| compound | system | method | remark | result |
|---|---|---|---|---|
| α-cristobalite SiO2(101) surface with 2.4 OSi(CH3)3 and 2.4 OH groups per nm² | F atom (bonded to Si of the surface; one of 2 alike) of reacted ClF3 (split into CH3Cl (with CH3 from the slab, with no bond to the surface), CH3F (with CH3 from the slab, with no bond to the surface) and 2 × F (on Si)), adsorbed at an areal density of 0.61/nm² | r2SCAN ΔSCF on r2SCAN+rVV10 geometries | its lab check passed, but had no case like this; one of several forms of this termination; other products may be lower | core-level F 1s binding energy (from the vacuum level of the adsorbate-free surface, calibrated to one measured line) 690.99 eV |
| bare Ru(0001) | F atom (in F3S; bonded to S; F-S 1.69 Å) of reacted SF4 (split into F3S (on Ru) and F (on Ru)), coverage 0.99 per nm² | PBEsol ΔSCF on r2SCAN+rVV10 geometries | its lab check passed, but had no case like this; other products may be lower | core-level F 1s binding energy (from the Fermi level, calibrated to one measured line) 683.72 eV |
| clean NiSi(010) slab (Miller indices referred to the Pnma cell with b shortest) | F atom (bonded to Mo; 3.0 Å above the adsorbate-free surface's top heavy atom) of intact adsorbed MoF6, adsorbed at an areal density of 0.89/nm² | RPBE ΔSCF on r2SCAN+rVV10 geometries | its lab check passed, but had no case like this; the thin slab distorts; the surface is metastable, as it has a lower form; partly dissociated, with a bond stretched by over 18%; at best metastable, as a reacted form is lower | core-level F 1s binding energy (from the Fermi level, calibrated to one measured line) 684.09 eV |
| Si(100)-(2×1), with one H on each dimer atom | F atom (in FN; bonded to N) of reacted NF3 (split into FN (on Si) and 2 × F (on Si)), coverage 0.85 per nm² | r2SCAN ΔSCF on r2SCAN+rVV10 geometries | other products may be lower; less sure, as electrons probably drifted into a level that the hole pulls down | core-level F 1s binding energy (from the vacuum level of the adsorbate-free surface, calibrated to one measured line) 689.71 eV |
| Al2O3 (amorphous, 7.2 surface F per nm²) | surface F atom (bonded to Al; 1.0 Å above the adsorbate-free surface's top heavy atom) beside intact adsorbed BF3, adsorbed at an areal density of 0.90/nm² | r2SCAN ΔSCF on r2SCAN+rVV10 geometries | its lab check passed, but had no case like this; one small patch, and a learned potential made the glass; the surface is metastable, as it has a lower form; a bond of the surface opens | core-level F 1s binding energy (from the vacuum level of the adsorbate-free surface, calibrated to one measured line) 691.23 eV |
| HfO2(-111) (monoclinic, fluorinated, F coverage 18.3 nm⁻²) | surface F atom (bonded to Hf; 0.5 Å below the adsorbate-free surface's top heavy atom) beside intact adsorbed iPrOH, adsorbed at an areal density of 0.76/nm² | r2SCAN ΔSCF on r2SCAN+rVV10 geometries | its lab check passed, but had no case like this; the surface is metastable, as it has a lower form; a bond of the surface opens | core-level F 1s binding energy (from the vacuum level of the adsorbate-free surface, calibrated to one measured line) 691.16 eV |
| bare Mo(110) | F atom (in F5W; bonded to W) of the adsorbed product of the step WF6 → WF5* + F*, coverage 0.89 per nm² | PBEsol ΔSCF on r2SCAN+rVV10 geometries | its lab check passed, but had no case like this; the product may have lower forms; a charge-transfer final state, so the main line may lie higher | core-level F 1s binding energy (from the Fermi level, calibrated to one measured line) 683.29 eV |
| clean (100) facet of the cubic polymorph of TaN (distorted structure) | F atom (bonded to Ta of the surface; F-surface Ta 1.91 Å; one of 3 alike) of reacted hexafluorobutadiene (split into C4F2 (on N and Ta) and 4 × F (on Ta)), adsorbed at an areal density of 0.65/nm² | r2SCAN ΔSCF on r2SCAN+rVV10 geometries | its lab check passed, but had no case like this; the thin slab distorts; the surface is metastable, as it has a lower form; the slab is probably too thin, so it may be 0.4 eV off; other products may be lower | core-level F 1s binding energy (from the Fermi level, calibrated to one measured line) 684.19 eV |
| β-Si3N4 (0001) with surface densities of 6.0 nm⁻² for NH2 and 6.0 nm⁻² for NH | F atom (in C5HF6O2, which has no bond to the surface; bonded to C; one of 6 alike) of reacted hexafluoroacetylacetone (enol) (split into C5HF6O2 (with no bond to the surface) and H (on N)), adsorbed at an areal density of 0.67/nm² | r2SCAN ΔSCF on r2SCAN+rVV10 geometries | its lab check passed, but had no case like this; other products may be lower | core-level F 1s binding energy (from the vacuum level of the adsorbate-free surface, calibrated to one measured line) 692.02 eV |
| amorphous InGaZnO4 with 6.9 OH per nm² | F atom (bonded to Ga of the surface; accepting an H bond from O) of reacted HF (split into F (on Ga) and H (on O)), coverage 0.86 per nm² | HSE06 ΔSCF on r2SCAN+rVV10 geometries | its lab check passed, but had no case like this; one small patch, and a learned potential made the glass; the surface is metastable, as it has a lower form; other products may be lower | core-level F 1s binding energy (from the vacuum level of the adsorbate-free surface, calibrated to one measured line) 689.18 eV |
| bare W(110) | F atom (bonded to Hf, and to W of the surface; one of 3 alike) of intact adsorbed HfF4, coverage 0.88 per nm² | RPBE ΔSCF on r2SCAN+rVV10 geometries | its lab check passed, but had no case like this | core-level F 1s binding energy (from the Fermi level, calibrated to one measured line) 684.80 eV |